Computed values

DFT-r2SCAN predicts that the (010) surface of Hf2CuGe2 (C2/m) (5.7 Å film) has a density of states within about 0.2 eV of the Fermi level of 0.779 states/eV per atom. DFT (LDA) predicts that the (001) surface of Mn4GeS8 (F-43m) (9.3 Å film) has a density of states within about 0.2 eV of the Fermi level of 0.513 states/eV per atom, a spin polarisation near the Fermi level of 42.03 % and a largest spin moment on one atom of 3.918 μB. rVV10 gives a nanosheet of trigonal MnS₂ (manganese disulfide) (P3̄m1, No. 164) (3 layers thick) a density of states within about 0.2 eV of the Fermi level of 0.313 states/eV per atom, a spin polarisation near the Fermi level of -19.96 %, a largest spin moment on one atom of 2.861 μB, a magnetocrystalline anisotropy (positive for an easy axis) of -0.029 meV/atom, a magnetocrystalline anisotropy per area of the film (positive for an easy axis) of -0.423 mJ/m² and an orbital moment of the most magnetic element of 0.001 μB. DFT-PBEsol predicts that a (010)-oriented film of AgIn₅ (about 13 Å thick, with cadmium in place of the outermost indium) (remark: doubtful) has a density of states within about 0.2 eV of the Fermi level of 0.402 states/eV per atom. MS-PBEl predicts that the (110) tetragonal MgLaYAg surface (P4mm, No. 99) (t_film = 5.3 Å) has a density of states within about 0.2 eV of the Fermi level of 0.876 states/eV per atom. MGGAC gives the (110) cubic AuAgSb surface (F4̄3m, No. 216) (t_film = 18.2 Å) a density of states within about 0.2 eV of the Fermi level of 0.396 states/eV per atom. DFT-PBEsol gives the (010) surface of La2CoAg (P21/m) (8.9 Å film) a density of states within about 0.2 eV of the Fermi level of 0.870 states/eV per atom. DFT-r2SCAN predicts that the (100) surface of YRuZn2 (I4/mmm) (8.0 Å film) has a density of states within about 0.2 eV of the Fermi level of 0.630 states/eV per atom. PBEsol+SOC predicts that a (0001)-oriented film of Al (aluminum) (about 14 Å thick, with silver in place of the outermost aluminum) (remark: doubtful) has a density of states within about 0.2 eV of the Fermi level of 0.486 states/eV per atom. DFT-r2SCAN predicts that a (112̄0)-oriented film of LaIrAs₂ (~10 Å thick, indexed on the ordered crystal's axes) has a density of states within about 0.2 eV of the Fermi level of 0.430 states/eV per atom. DFT-PBEsol predicts that the (112̄0) trigonal Sn₃Ge₄C surface (P3m1, No. 156) (t_film = 8.1 Å) has a density of states within about 0.2 eV of the Fermi level of 0.349 states/eV per atom. optB86b-vdW predicts that the (100) tetragonal YMn₂Si₂ surface (I4/mmm, No. 139) (t_film = 7.7 Å) has a density of states within about 0.2 eV of the Fermi level of 0.659 states/eV per atom, a spin polarisation near the Fermi level of -21.04 % and a largest spin moment on one atom of 2.614 μB.